We ran TPSS on Sr2Pt8SbP11 [P1] (remark: doubtful: it includes the strain energy of another functional's geometry) and found that its mixing energy relative to SrPt<sub>4</sub>Sb<sub>6</sub> and SrPt<sub>4</sub>P<sub>6</sub> in the C2/c structure is 37.05 meV atom⁻¹.